First-principles data

Calculations on CH₂OH adsorbed on the Al/Ni-terminated NiAl(110) surface with RPBE//rev-vdW-DF2 (remark: the same calculation in rev-vdW-DF2 missed its lab check) yield an energy of formation from CH₄(g), H₂O(g) and H₂(g) of 2.04 eV.
With r2SCAN-D4//ωB97X-D3(BJ), we obtain for dissociative electron capture by gaseous SiCl₃Br to give SiCl₃ + Br⁻ (remark: not checked against measurements) an Eth (thermochemical, 0 K) of 0.48 eV.
Calculations on single Na atom on freestanding pristine monolayer 1T-HfS₂ with RPBE on r2SCAN+rVV10 geometries (remark: not checked against measurements; may not be converged) yield a penetration barrier through the sheet from the landing site of 4.80 eV.
Calculations on vanadium (V, which isn't a vacancy) on Zr's site in ZrO2 [Pca21] with DD-RSH-CAM (remark: less sure for a partly filled d or f shell; this method missed its lab check) yield a charge-state transition level (0/+) referenced to the VBM of 1.98 eV, a charge-state transition level (0/+) under the CBM of 4.49 eV, a charge-state transition level (-/0) referenced to the VBM of 2.71 eV, a charge-state transition level (-/0) under the CBM of 3.76 eV, a charge-state transition level (2-/-) referenced to the VBM of 4.93 eV and a charge-state transition level (2-/-) under the CBM of 1.54 eV.
Calculations on antipolar orthorhombic (Pbca) ZrO2 with Be on 9.38% of the cation sites and compensating vacancies on 4.69% of the O sites (stress-free, one quasi-random Zr29Be3O61 cell) with GGA-PBEsol (remark: not checked against measurements) yield a shortest cell edge in the pseudocubic setting of 5.054 angstrom, an intermediate pseudocubic lattice parameter of 5.077 angstrom and a length of the longest pseudocubic cell edge of 5.207 angstrom.
With LDA on r2SCAN geometries, we obtain for slip by 1/2[1-10] on (111) in Si [Fd-3m] (in the shuffle set, under 2% compressive biaxial strain in the plane) (remark: not checked against measurements) an unstable stacking energy, atoms relaxed laterally as well as along the fault normal of 1303 mJ/m².
With r2SCAN on HSE06 geometries, we obtain for the nitrogen–nitrogen complex (N_{O}–N_{O}) in beta-gallium oxide [C2/m] (charge -1, spin 1/2, on the O site with 3 Ga at a mean 1.87 Å and the O site with 3 Ga at a mean 1.87 Å, about C2h symmetry, nucleus: Ga with 1 N at 1.90 Å and 5 O at 1.97 to 2.15 Å, 1.9 Å from the atom with the most spin, mean of 2 alike) (remark: this charge is never the stable one) a ⁶⁹Ga quadrupole coupling constant of -34.6 MHz and a spin density integrated over the atom's Voronoi cell of -0.002 electrons.
Calculations on rutile TiO2 with 2 In for Ti and 2 F for O in 8 formula units (lowest arrangement found, stress-free, space group Amm2, the ideal rutile cell's axes a ≤ b) with PBEsol on r2SCAN+rVV10 geometries (remark: not checked against measurements) yield a mean Born effective charge Z*aa of F of -1.50 e, a mean fluorine dynamical effective charge along the b axis of -1.50 e, a mean cc component of the Born effective charge tensor of F of -1.98 e, a mean Born effective charge Z*aa of O of -2.81 e, a mean oxygen dynamical effective charge along the b axis of -2.81 e and a mean cc component of the Born effective charge tensor of O of -2.98 e.
With LAK on r2SCAN geometries, we obtain for an In atom (neighbours O at 2.09, 2.09, 2.10 and 2.19 Å; nearest metal In at 2.98 Å; 2.17 Å from the defect) at an O vacancy (charge +1; the missing O was bonded to 3 In and 1 Ga; nearest metals In at 2.0 Å, In at 2.2 Å, In at 2.3 Å, Ga at 2.9 Å and Zn at 3.2 Å) in amorphous In-Ga-Zn oxide (In:Ga:Zn = 3:1:2) (remark: not checked against measurements; a learned potential made the glass; the isotropic part lacks core polarization; this form is never the stable one in HSE06) an A_iso(¹¹⁵In) of 977 MHz, a weakest principal hyperfine coupling to the indium-115 nucleus of 913 MHz, a ¹¹⁵In HFCC (intermediate-magnitude principal component) of 917 MHz and a ¹¹⁵In HFCC (largest-magnitude principal component) of 1100 MHz.
Calculations on Al(CH3CH(CH2)CH3)I2 adsorbed on Al-terminated θ-CuAl2(001) with rev-vdW-DF2 (remark: this method missed its lab check on binding energies) yield a harmonic free energy of adsorption at 10 Pa and 200 °C of -0.67 eV, a harmonic free energy of adsorption at 10 Pa and 300 °C of -0.39 eV and a harmonic free energy of adsorption at 10 Pa and 400 °C of -0.10 eV.
Calculations on a C atom (bonded to 3 C and Ru) of intact adsorbed Ru(EtCp)2 on W(110) (clean surface) (at a coverage of 0.88/nm²) with r2SCAN ΔSCF on r2SCAN+rVV10 geometries (remark: its lab check passed, but had no case like this; partly dissociated, with a bond stretched by over 18%) yield a C 1s binding energy (referenced to the Fermi level, calibrated to one measured line) of 284.66 eV.
Calculations on sulfur substituted for silicon at the (103)[010] symmetrical tilt grain boundary in C11b-structured WSi₂ (one segregated atom for every 1.00 nm² of boundary) with GGA-PBEsol (remark: not checked against measurements) yield a segregation energy at the most stable site, relative to a substitutional site in bulk WSi₂ (negative = favorable segregation) of -0.81 eV.
Calculations on surface-bound SiCl on the (111) facet of rhodium (slab cell with a surface area of 1.01 nm²) with r2SCAN+rVV10//rev-vdW-DF2 (remark: the slab's lower magnetic state isn't used) yield an adsorbate formation energy, averaged over all adsorbates at 7.9/nm², with respect to SiH₄(g), HCl(g) and H₂(g) of -3.08 eV, an adsorbate formation energy, averaged over all adsorbates at 8.9/nm², with respect to SiH₄(g), HCl(g) and H₂(g) of -2.92 eV and an adsorbate formation energy, averaged over all adsorbates at 9.9/nm², with respect to SiH₄(g), HCl(g) and H₂(g) of -2.66 eV.
Calculations on an O vacancy with added Cl near the interface of amorphous HfO2 on amorphous In2O3 (0.6 Å into the amorphous In2O3 from interface 1) with HISS (remark: one site in one model; shallow levels aren't counted) yield a Fermi-level-independent charge state in the band gap of amorphous In₂O₃ of 1 e.
With ωB97X-D3(BJ), we obtain for the MoOF₃···SiF(OSiH₃)₃ product complex formed from MoOF₄ and Si(OSiH₃)₃ in the gas phase (doublet; second reactant: a molecular model of an E′ centre, which is a threefold Si with an unpaired electron; surface modeled: silica) a Mo–F distance (bond broken in the reaction) of 3.66 angstrom, a Mo-F Mayer bond order (bond broken by the reaction) of 0.00, a r_Si–F (bond formed during the reaction) of 1.58 angstrom and a MBO(Si–F) for the bond formed during the reaction of 1.24.
With scalar-relativistic r2SCAN, we obtain for the rubidium–barium neutral-atom pair in isolation (spin-polarized (unrestricted), lowest state found) an expectation value of the total spin-squared operator S² at r = 0.35 Å of 0.77, an expectation value of the total spin-squared operator S² at r = 0.4 Å of 3.76, an expectation value of the total spin-squared operator S² at r = 0.45 Å of 0.75, an expectation value of the total spin-squared operator S² at r = 0.5 Å of 0.76, an expectation value of the total spin-squared operator S² at r = 0.6 Å of 1.90 and an expectation value of the total spin-squared operator S² at r = 0.7 Å of 0.76.